Calculated properties

compound  space group  system  experimental value  theory  remark  result
cubic Mn3AlC  #221  at 5 GPa  Mn3AlC (perovskite type, Pm-3m) at ambient pressure: ordered moment 1.25 μB (for Mn)  PBE  -  DOS near E_F (about ±0.2 eV) 0.732 states/eV per atom; spin polarization P close to the Fermi level -41.55 %; largest local spin magnetic moment μ_spin 1.187 μB
Cd2SeTe  R-3m  -  -  PBE  -  DOS near E_F (about ±0.2 eV) 0.322 states/eV per atom; mean carrier speed at the Fermi energy 4.396 10⁵ m/s
hexagonal zirconium carbide (ZrC)  #186  -  -  r²SCAN  doubtful  DOS near E_F (about ±0.2 eV) 0.055 states/eV per atom
rhombohedral In2Ga2Sb3As  #160  -  -  rev-vdW-DF2  -  DOS near E_F (about ±0.2 eV) 0.042 states/eV per atom